First-principles data

Within PBEsol on HSE06 geometries, the Be-S pair (BeAl–SN) in 2H-AlN (charge +1, spin 1/2, about Cs symmetry, nucleus: Al with 4 N at 1.89 to 1.90 Å, 2.85 Å from the atom with the most spin) is found to have a quadrupole coupling eQVzz/h of ²⁷Al of 1.47 MHz and a net spin on the atom (in its Voronoi cell) of -0.002 electrons. The Cl-F pair (ClO–FO) in alpha-Al$_{2}$O$_{3}$ [No. 167] (charge +1, spin 1/2, about C1 symmetry, nucleus: Al with 4 O at 1.77 to 2.01 Å and 1 Cl at 2.18 Å, 2.56 Å from the atom with the most spin) was studied in DD-PBE0 on HSE06 geometries (remark: this charge is never the stable one; the sign means little, as η is near 1), where its quadrupole coupling eQVzz/h of ²⁷Al equals -6.46 MHz.